Within r2SCAN, Si<sub>4</sub>CSn<sub>2</sub>Ge [P1, triclinic] (ordered, space group Cm, 67% unlike pairs) is found to have a calculated E<sub>gap</sub> of 0.00 eV.

niobium molybdenum oxide (Nb<sub>2</sub>MoO<sub>8</sub>) [Cmm2, orthorhombic] (7.5 GPa) was studied in DD-RSH-CAM, where its calculated E<sub>gap</sub> equals 3.20 eV.

Within rVV10, C<sub>10</sub>H<sub>8</sub>N<sub>2</sub>S<sub>2</sub> [P2<sub>1</sub>/c, monoclinic] (1 GPa) is found to have a calculated E<sub>gap</sub> of 2.48 eV.

Within HSE06, the Fe-Ir-Al compound FeIr<sub>2</sub>Al<sub>4</sub> [P4<sub>2</sub>/mmc, tetragonal] is found to have a calculated E<sub>gap</sub> of 0.00 eV.